Computed values

Cd4Zn2Te5S [P1, #1] / DFT (LDA) / enthalpy of mixing ΔH_mix from the C2 end members Cd2ZnTe3 and Cd2ZnS3 13.03 meV per atom
Cd4Zn2Te3S3 [C2, #5] / DFT (LDA) / enthalpy of mixing ΔH_mix from the C2 end members Cd2ZnTe3 and Cd2ZnS3 44.27 meV per atom